DFT results

According to HSEsol, a (100)-oriented AgCuHgSiS$_4$ surface in I$\bar{4}$, #82 (8.3 Å thick layer) has a conduction band minimum below the vacuum level of 5.72 eV.

According to rVV10, a sheet of In2S3 in Pbam (2 layers) has an ionization potential of 6.43 eV.

According to mBEEF, a (10$\bar{1}$1)-oriented Ti$_2$Au$_2$C surface in R$\bar{3}$m, #166 (10.5 Å thick layer) has a calculated energy band gap of 0.00 eV.

According to DFT (PBEsol), TeSe$_3$O$_8$ in C2, #5 (remark: doubtful: the cell and its end members may not have kept one structure) has an enthalpy of mixing ΔH$_{mix}$ from the P41212 end members TeO$_2$ and SeO$_2$ of -6.31 meV per atom.

According to r2SCAN+SOC, Cs$_2$In$_2$As$_2$O in C2/m, #12 has a calculated widest band gap in the vicinity of the Fermi level of 1.304 eV and a calculated energy of the lowest unoccupied state relative to the highest occupied state of 1.304 eV.

At the SOGGA level, a (100)-oriented ThPt$_2$B$_2$C surface in I4/mmm, #139 (5.7 Å thick layer) (remark: doubtful: it includes the strain energy of another functional's geometry) shows a surface formation energy of 2.41 J/m2.

According to WC, ZrNb$_3$Ti$_2$Ge$_4$ in Amm2, #38 has a density of states within about 0.4 eV of the Fermi energy of 0.472 states/eV per atom.

According to r2SCAN meta-GGA, Si$_4$CSn$_3$ in Pmm2, #25 has a V/N of 22.0 A^3/atom.

According to HSE12s, a (100)-oriented GdScGe surface in I4/mmm, #139 (6.3 Å thick layer) has a calculated energy band gap of 0.00 eV.

According to PET-OMat-S (machine-learned potential), Sc$_4$IrCu$_2$In in R$\bar{3}$m, #166 (remark: without LO-TO splitting) has a highest optical phonon frequency at Γ of 241 1/cm.

At the DFT (PBEsol) level, Ca4In2O in I41/amd shows a calculated energy band gap of 0.00 eV.

At the HSE06 hybrid DFT level, a (100)-oriented AuAg$_2$Sn surface in I$\bar{4}$m2, #119 (8.6 Å thick layer) shows a work function of 4.32 eV.